Calculations on Li2W2O7 [P-1] with DFT-r2SCAN yield an average Bader volume of Li of 3.3 Å^3, an average Bader volume of W of 9.2 Å^3 and an average Bader volume of O of 15.3 Å^3.
With DFT-r2SCAN, we obtain for Zr2RhAl3 [#166] an average Bader volume of Zr of 16.1 Å^3, an average Bader volume of Rh of 28.4 Å^3 and an average Bader volume of Al of 13.9 Å^3.
Calculations on Li4NiMn3(PO4)4 [#6] with r2SCAN+U yield an average Bader volume of Li of 3.1 Å^3, an average Bader volume of Ni of 9.5 Å^3, an average Bader volume of Mn of 10.3 Å^3, an average Bader volume of P of 2.8 Å^3 and an average Bader volume of O of 14.4 Å^3.
Calculations on Sc5Ge3 [#193] with DFT-r2SCAN yield an average Bader volume of Sc of 13.2 Å^3 and an average Bader volume of Ge of 31.0 Å^3.
With r2SCAN+rVV10, we obtain for silver(I) triflate [#148] an average Bader volume of Ag of 16.8 Å^3, an average Bader volume of C of 3.2 Å^3, an average Bader volume of S of 5.0 Å^3, an average Bader volume of O of 15.5 Å^3 and an average Bader volume of F of 15.9 Å^3.
Calculations on Na2MgSn2S6 [#12] with DFT-r2SCAN yield an average Bader volume of Na of 9.6 Å^3, an average Bader volume of Mg of 5.8 Å^3, an average Bader volume of Sn of 14.3 Å^3 and an average Bader volume of S of 31.5 Å^3.
With DFT-r2SCAN, we obtain for Ta3RuAl2C [#227] an average Bader volume of Ta of 14.8 Å^3, an average Bader volume of Ru of 27.8 Å^3, an average Bader volume of Al of 7.7 Å^3 and an average Bader volume of C of 11.6 Å^3.
Calculations on V4CuAuC2 [#187] with DFT-r2SCAN yield an average Bader volume of V of 9.3 Å^3, an average Bader volume of Cu of 16.5 Å^3, an average Bader volume of Au of 20.3 Å^3 and an average Bader volume of C of 10.4 Å^3.
Calculations on Y3Ga4Al2 [#12] with DFT-r2SCAN yield an average Bader volume of Y of 17.1 Å^3, an average Bader volume of Ga of 27.4 Å^3 and an average Bader volume of Al of 15.0 Å^3.
Calculations on Ni5CrO4(BO3)2 [Pmc21] with r2SCAN+U yield an average Bader volume of Ni of 8.3 Å^3, an average Bader volume of Cr of 7.7 Å^3, an average Bader volume of B of 1.5 Å^3 and an average Bader volume of O of 11.3 Å^3.
Calculations on K4MgNp3O12 [#229] with r2SCAN+U yield an average Bader volume of K of 17.7 Å^3, an average Bader volume of Mg of 5.5 Å^3, an average Bader volume of Np of 13.7 Å^3 and an average Bader volume of O of 15.0 Å^3.
With DFT-r2SCAN, we obtain for potassium metagermanate [#36] an average Bader volume of K of 20.9 Å^3, an average Bader volume of Ge of 8.7 Å^3 and an average Bader volume of O of 19.0 Å^3.